DFT results

LaNi3Ge2 [P63/mmc] by DFT (r2SCAN) → mean Bader charge (La) 1.48 e, mean Bader charge (Ni) -0.24 e, mean Bader charge (Ge) -0.38 e
CaAu2Cl8 [C2/c] by r2SCAN+rVV10 → formation energy -1.10 eV per atom
Y5ZrSb6 [C2/m] by r2SCAN+rVV10 → permittivity at 633 nm (ε1) 9.0, permittivity at 633 nm (ε2) 14
Pd6CuAl [P4/mmm] by DFT (r2SCAN) → interband ε2 (3 eV) 9.7, interband ε2 (5 eV) 6.3